Calculated properties

crystal & space group & system & functional & remark & result \\
\hline
Si(111)(2×2) + 10.4 F/nm², adsorbed on the bare adatom–rest-atom surface & - & reaction F(g) → F(surface), 1.53 nm² cell & RPBE//r²SCAN+rVV10 & r2SCAN+rVV10 missed its lab check on metals; a rebuilt layer, which a real surface needn't reach & mean ΔE$_{rxn}$ from zero up to this coverage -5.19 eV \\
zinc-blende GaAs & F-43m & Ta on Ga's site, charge +1, spin 1/2, about D2d symmetry, nucleus: As with 4 Ga at 2.45 to 2.46 Å, 4.7 Å from the atom with the most spin, mean of 8 alike & DD-PBE0 on HSE06 geometries & the isotropic part lacks core polarization & Fermi contact hyperfine constant of ⁷⁵As 2.01 MHz; ⁷⁵As anisotropic hyperfine constant b (A∥ = a + 2b) 0.68 MHz \\
hydroxylated (101) face of α-cristobalite SiO$_2$ with 4.9 OH nm⁻² present as single silanols & - & band of the C-H stretch of CH bonded to two C and Hf (10 modes per cell) at the reacting site before the step O-Hf(C5H5)2Cl* + H2O → O-Hf(C5H5)2(OH)* + HCl (earlier: HfCp2Cl2 binds at O-H and loses Cl as HCl), 1.6 nm² cell & r²SCAN+rVV10 & such values missed their lab check in r2SCAN+rVV10 & intensity-weighted mean harmonic frequency 3232 1/cm; Morse estimate of the anharmonic vibrational wave number 3108 1/cm; vibrational wavenumber in the harmonic approximation with hydrogen exchanged for deuterium 2394 1/cm \\
Ru(0001), with a full layer of H in fcc hollows & - & C atom (in C8H21HfO4; bonded to 3 H and C; C-C 1.52 Å; one of 3 alike) of reacted Hf(OEt)4 (turned into C8H21HfO4 (with H from the slab, on Ru)), coverage 0.63 per nm² & r²SCAN ΔSCF on r²SCAN+rVV10 geometries & its lab check passed, but had no case like this; other products may be lower & C 1s binding energy (referenced to the Fermi level, calibrated to one measured line) 284.54 eV \\
amorphous Ga-Zn oxide (Ga:Zn = 1:5) & - & O atom (bonded to 1 Ga and 3 Zn at 1.82 to 2.38 Å), defect-free, quenched sample 7 & HSE06 on r²SCAN geometries & such values missed their lab check; a learned potential made the glass & ¹⁷O quadrupolar coupling constant C_Q 3.91 MHz \\
adsorbate-free (100) surface of Si$_{0.5}$Ge$_{0.5}$ with p(2×2)-ordered tilted dimers & - & O atom (bonded to Mo) of intact adsorbed MoO2Cl2, coverage 0.82 per nm² & r²SCAN ΔSCF on r²SCAN+rVV10 geometries & its lab check passed, but had no case like this; one random arrangement of the alloy; at best metastable, as a reacted form is lower; less sure, as electrons probably drifted into a level that the hole pulls down & O 1s core-level binding energy (CLBE, from the surface's pre-adsorption vacuum level, aligned to one measured peak) 535.99 eV \\
zircon (ZrSiO$_4$) & - & substitutional Sr on the Si site ($\mathrm{Sr_{Si}}$) & r²SCAN with HSE06 band edges + a polaron self-interaction correction & a charge may not be stable; the host's gap may be too narrow; the carriers probably lie mostly on the host's atoms & (2-/-) defect level above the top of the valence band 2.58 eV; (2-/-) defect level below the bottom of the conduction band 3.87 eV \\
β-Si$_3$N$_4$(0001) terminated with 6.0 NH$_2$ and 6.0 NH groups per nm² & - & reaction N-InMe2* + N2H4 → N-InMe(NHNH2)* + CH4 (co-reactant's ligand exchange; following N-H* + InMe3 → N-InMe2* + CH4; the grafted In is bonded to one N and two NH2 of the surface), 1.50 nm² cell & HSE06-D3(BJ)//r²SCAN+rVV10 with a ωB97M-V cluster correction & r2SCAN+rVV10 missed its lab check on barriers & transition-state energy relative to the separated reactants 0.92 eV; E$_a$,rev (from adsorbed products) 1.57 eV \\
wurtzite GaN & P63mc & Cd on Ga's site next to interstitial F, charge -1, C1 but nearly Cs symmetry, local vibrational mode: the 3rd highest of 8, mostly of atoms other than the defect's F & r²SCAN & may lie within the host's longitudinal optical band & vibrational frequency in the harmonic approximation 766 1/cm \\
alpha-alumina & - & complex formed by substitutional Zr on the Al site and substitutional Zr on the Al site ($\mathrm{Zr_{Al}}$–$\mathrm{Zr_{Al}}$), charge +1, spin 1/2, about D3 symmetry, nucleus: O with 4 Al at 1.81 to 1.98 Å, 4.49 Å from the atom with the most spin, mean of 6 alike & HSE & - & smallest-magnitude principal value of the ¹⁷O hyperfine tensor -0.61 MHz; ¹⁷O HFC principal value A$_{ii}$ (second largest in magnitude) -0.63 MHz; largest-magnitude principal value of the ¹⁷O hyperfine tensor -1.34 MHz; core contribution to the ¹⁷O Fermi contact term 0.10 MHz \\
hydroxylated m-HfO$_2$(-111) slab with 2.3 singly coordinated and 2.3 bridge-bonded OH groups per nm² of surface & - & Cr atom (bonded to 6 C) of intact adsorbed Cr(CO)6, coverage 0.76 per nm² & r²SCAN ΔSCF on r²SCAN+rVV10 geometries & not checked against measurements; a bond of the surface opens; less sure for a transition metal in a compound & ΔBE(Cr 2p3/2) vs. gas-phase Cr(CO)$_6$ (reference Cr bonded to 6 C) -1.73 eV; Cr 2p3/2 BE shift, initial-state part (reference: Cr bonded to 6 C in gas-phase Cr(CO)$_6$) -0.59 eV; final-state term of ΔBE(Cr 2p3/2) vs. gas-phase Cr(CO)$_6$ (reference Cr bonded to 6 C) -1.14 eV \\
an intermediate of the gas-phase ligand exchange CoCl2 + AlI3 → CoClI + AlClI2 & - & quartet, with both the old and the new bonds & PBE0-D3(BJ)//ωB97X-D3(BJ) & not checked against measurements & H$_{rel}$ (298 K, separated reactants as zero) -164.8 kJ mol⁻¹ \\
the reaction Al(CH3)F2* → Al(CH3)F* + F* on Al-terminated D023-ZrAl3(110) & - & - & rev-vdW-DF2 & - & length of the breaking Al-F bond in the transition state 3.25 angstrom; abs(ν$_{imag}$) at the TS, rigid slab 79 1/cm; q$_{ads}$(TS), net Bader charge -1.42 e; zero-point vibrational energy correction to the forward reaction barrier -0.03 eV \\
hexagonal lanthanum oxide & - & substitutional C on the La site ($\mathrm{C_{La}}$), net spin 1 μB at charge 0 and 0 μB at charge -1, in a metastable form at charge 0 & HISS & it has rearranged away from the named sites; one charge is never the lowest (negative U) & configuration coordinate displacement ΔQ for the 0/-1 transition 5.61 amu^½ Å; max. atomic displacement, 0/-1 0.87 angstrom \\
a-Si:H with 10 at.% H (H$_{12}$Si$_{108}$ model) & - & reaction Si-Si + CH3OH → Si-OCH3 + H-Si of one molecule with one Si-Si bond, at one 2.36 Å bond picked as typical, with the attacked Si bonded to 4 Si, and the leaving Si to 4 Si at angles of 88°, 102° and 111° to the bond & r²SCAN on r²SCAN+rVV10 geometries & not checked against measurements; a learned potential made the glass; some cells of the glass have a lower form & energy of the molecular precursor state relative to the gas-phase molecule plus the empty glass 0.31 eV \\
gaseous Ga(NEt2) & - & name: (diethylamido)gallium & G0W0@ωB97X-D3(BJ)//ωB97X-D3(BJ) & not checked against measurements & binding energy of occupied level 2 counted down from the HOMO, degenerate levels counted once 8.4 eV; binding energy of occupied level 3 counted down from the HOMO, degenerate levels counted once 12.1 eV; binding energy of occupied level 4 counted down from the HOMO, degenerate levels counted once 12.5 eV; binding energy of occupied level 5 counted down from the HOMO, degenerate levels counted once 13.2 eV; binding energy of occupied level 6 counted down from the HOMO, degenerate levels counted once 14.0 eV; binding energy of occupied level 7 counted down from the HOMO, degenerate levels counted once 14.8 eV \\